Simulation summary

1. molybdenum oxide (Mo2O3) (space group No. 193): r²SCAN+U magnetization M 0.0 Bohr magnetons per atom
2. tin germanide (Sn3Ge2) (space group No. 166): r2SCAN magnetization M 0.0 Bohr magnetons per atom
3. lead scandium selenide (PbSc2Se4) (space group No. 62): r²SCAN+rVV10 magnetization M 0.0 Bohr magnetons per atom
4. manganese oxide (MnO) (space group No. 216): r²SCAN+U magnetization M 0.0 Bohr magnetons per atom
5. PtCu2P2 (space group Pca21): r²SCAN+rVV10 magnetization M 0.0 Bohr magnetons per atom
6. platinum germanide (Pt3Ge5) (space group No. 6): r2SCAN magnetization M 0.0 Bohr magnetons per atom
7. zirconium carbide (Zr2C) (space group No. 164): r2SCAN magnetization M 0.0 Bohr magnetons per atom
8. silver tungsten oxide (Ag2W2O7) (space group No. 36): HSE06 magnetization M 0.0 Bohr magnetons per atom
9. ScFe4Ga8 (space group I4/mmm): r2SCAN magnetization M 0.6 Bohr magnetons per atom
10. niobium sulfide (Nb3S4) (space group No. 58): r²SCAN+rVV10 magnetization M 0.0 Bohr magnetons per atom
11. copper tungsten oxide (Cu2WO6) (space group No. 70): r2SCAN magnetization M 0.0 Bohr magnetons per atom
12. CrMnAsF (space group No. 10): r²SCAN+rVV10 magnetization M 0.1 Bohr magnetons per atom
13. GaCrGeS5 (space group No. 2): r²SCAN+rVV10 (remark: the magnetic order is undecided) magnetization M 0.4 Bohr magnetons per atom
14. Y4As2Se3 (space group Cmcm): r²SCAN+rVV10 magnetization M 0.0 Bohr magnetons per atom
15. lead bismuth magnesium oxide (PbBi2MgO8) (space group No. 2): r2SCAN magnetization M 0.0 Bohr magnetons per atom
16. manganese fluoride (MnF3) (space group No. 62): r²SCAN+U+rVV10 magnetization M 1.0 Bohr magnetons per atom
17. ScZrFe4 intermetallic (space group No. 216): r2SCAN magnetization M 1.2 Bohr magnetons per atom
18. magnesium manganese scandium nitride (Mg3MnScN4) (space group No. 8): HSE06 magnetization M 0.0 Bohr magnetons per atom
19. Bi3TeI3F4 (space group No. 156): r²SCAN+rVV10 magnetization M 0.0 Bohr magnetons per atom
20. iron ruthenium boride (FeRu2B) (space group No. 187): r2SCAN magnetization M 0.0 Bohr magnetons per atom
21. titanium tantalum carbide (Ti2TaC) (space group No. 194): r2SCAN magnetization M 0.0 Bohr magnetons per atom
22. ZnCrTiSe3S (space group Cm): r²SCAN+rVV10 (remark: the magnetic order is undecided) magnetization M 0.5 Bohr magnetons per atom
23. barium manganese arsenide (BaMn2As2) (space group No. 139): r2SCAN magnetization M 0.0 Bohr magnetons per atom
24. Fe5Co2Al7 (space group P2/m): r2SCAN magnetization M 0.0 Bohr magnetons per atom